Computed values

| crystal | symmetry | functional | remark | magnetic moment [μ_B/atom] |
|---|---|---|---|---|
| monoclinic B1 C2 V3 | #12 | r2SCAN | - | 0.0 |
| rhombohedral Al4 Mo6 O15 | #167 | r2SCAN+U | - | 0.0 |
| tetragonal bismuth oxyfluoride (BiOF) | #91 | r2SCAN | - | 0.0 |
| triclinic platinum carbide (PtC) | #2 | r2SCAN+rVV10 | - | 0.0 |
| tetragonal Co2 Ga4 Rh1 | #139 | r2SCAN | - | 0.0 |
| monoclinic Mg1 Se4 Y2 | #12 | r2SCAN+rVV10 | - | 0.0 |
| triclinic Ca1 Mo1 Sr1 Te4 | #2 | r2SCAN | the magnetic order is undecided | 0.0 |
| monoclinic C1 Hf6 Zr2 | #11 | r2SCAN | - | 0.0 |
| Y2In3N5 | R-3m | r2SCAN | - | 0.0 |
| trigonal Hf1 S5 Zn3 | #156 | r2SCAN+rVV10 | - | 0.0 |
| Co13Pt3 | Pmm2 | r2SCAN | - | 1.6 |
| cubic Pb1 W3 | #223 | r2SCAN | - | 0.0 |